Simulation summary

SnGeO4 (Pnc2); revTPSS; electron band mass: 0.18 m₀